First-principles data

r2SCAN+rVV10 with HSE06 band edges gives the cubic IrP3(100)/cubic LaN(100) heterojunction a valence offset (film less substrate) of 1.05 eV and a conduction offset (film less substrate) of 1.10 eV.
r2SCAN+rVV10 gives the TiO2(101) [I41/amd]/fluorite CaF2(111) interface a work of separation of 0.656 J/m², a shortest distance across of 2.07 Å and an interface dipole of 1.33 eV.
r²SCAN gives the (102) surface plane of EuRuSi2 in P21/m, #11 a surface energy of 1.43 J/m2.
r2SCAN+rVV10 predicts that a Mo0.5W0.5Te2/InSe heterobilayer has a binding energy of 14.2 meV/Å², a spacing of 3.66 Å and an interface dipole of -0.0720 eV.
r2SCAN with HSE06 band edges gives GaSi on an a-ZrO2 substrate (remark: a learned potential made the glass; doubtful) a hole barrier of 4.01 eV.
HSE06 with spin–orbit coupling predicts that the InAs0.1875P0.6875Sb0.125/In0.875Ga0.125As0.3125Sb0.6875 heterojunction on GaSb(110) has an electron barrier from the first layer into the second of 0.265 eV, a hole barrier from the first layer into the second of -0.696 eV, a computed first layer's gap of 0.525 eV and a computed second layer's gap of 0.0939 eV.
a dielectric-dependent hybrid with spin–orbit coupling predicts that the BaTiO3/SrTi0.5Ge0.5O3 heterojunction on SrTiO3(001) has a hole barrier from the first layer into the second of 0.0847 eV, a computed first layer's gap of 3.20 eV and a computed second layer's gap of 4.63 eV.
r2SCAN+rVV10 with HSE06 band edges gives the trigonal ZrS2(0001)/trigonal CaZn2As2(0001) heterojunction a valence offset (film less substrate) of -1.23 eV and a conduction offset (film less substrate) of -0.771 eV.